A (010)-oriented surface of orthorhombic InCu2Pd3 (Cmmm) (6.2 Å slab) was studied in HSE06 hybrid DFT, where its theoretical band gap equals 0.00 eV.
AuCu3-type In3Yb was studied in HISS, where its theoretical band gap equals 0.00 eV.
A (11-20)-oriented surface of trigonal CuNb2CS2 (P3m1) (10.0 Å slab) was studied in HSE06 hybrid DFT, where its theoretical band gap equals 0.00 eV.
Within HSE06 hybrid DFT, a (110)-oriented surface of cubic InCuPtHf (F-43m) (6.8 Å slab) is found to have a theoretical band gap of 0.00 eV.
A (001)-oriented surface of orthorhombic In2RhLa (Cmcm) (15.8 Å slab) was studied in HSE06 hybrid DFT, where its theoretical band gap equals 0.00 eV.
The (11-20) surface of MnPbTeO6 (P312) (5.1 Å film) was studied in HISS (remark: not the ground state), where its theoretical band gap equals 3.17 eV.
Within HSE06 hybrid DFT, a (100)-oriented surface of orthorhombic GaPd2Sr2 (Fdd2) (7.6 Å slab) is found to have a theoretical band gap of 0.00 eV.
Within HSE12s, orthorhombic NiMgSi (Pnma) is found to have a theoretical band gap of 0.00 eV.
Within DFT-LDA, the (100) surface of Cd4HgO5 (C2/m) (19.3 Å film) is found to have a theoretical band gap of 0.00 eV.
Pb4O2SBr2 (C2/m) was studied in HISS, where its theoretical band gap equals 2.70 eV.
The (100) surface of YPt3P (I4mm) (7.9 Å film) was studied in r2SCAN meta-GGA, where its theoretical band gap equals 0.00 eV.
A (100) surface slab of Ni2ScB2C (approximately 8 Å thick, indexed in the ordered unit cell, with Pd on the outermost Ni sites) was studied in DFT (PBEsol), where its theoretical band gap equals 0.00 eV.
A (001)-oriented surface of triclinic Co4Ir3 (P-1) (11.6 Å slab) was studied in HSE06 hybrid DFT, where its theoretical band gap equals 0.00 eV.
Within HSE12, a (110)-oriented surface of Heusler SnNiRh2 (6.5 Å slab) is found to have a theoretical band gap of 0.00 eV.
Within rVV10, a free-standing 2D crystal of orthorhombic NiTaTe2 (Pmna) (layer count 2) is found to have a theoretical band gap of 0.00 eV.
Within TASK, BaCd (Pm-3m) is found to have a theoretical band gap of 0.00 eV.
A (100)-oriented surface of tetragonal IrV8 (I4/mmm) (8.9 Å slab) was studied in HSE06 hybrid DFT, where its theoretical band gap equals 0.00 eV.
Within r²SCAN+SOC, a (001)-oriented surface of orthorhombic GaBiO3 (Pcca) (19.8 Å slab) is found to have a theoretical band gap of 2.16 eV.
A (010)-oriented surface of monoclinic NaHClBr (Cm) (4.4 Å slab) was studied in HSE06 hybrid DFT, where its theoretical band gap equals 5.89 eV.
Within HSEsol, trigonal Pt2SnSe6 (P-31m) is found to have a theoretical band gap of 1.29 eV.
Within HSE06 hybrid DFT, a (100)-oriented surface of tetragonal V8N (P4_2/mnm) (8.6 Å slab) is found to have a theoretical band gap of 0.00 eV.
orthorhombic NiRb2S2 (Immm) was studied in DFT-LDA, where its theoretical band gap equals 0.42 eV.
A (100)-oriented surface of orthorhombic SnPbSe2 (Cmmm) (10.6 Å slab) was studied in HISS, where its theoretical band gap equals 0.00 eV.
Within HSE06 hybrid DFT, a (010)-oriented surface of monoclinic OsLi3O4 (C2/m) (7.2 Å slab) (remark: not the ground state) is found to have a theoretical band gap of 0.00 eV.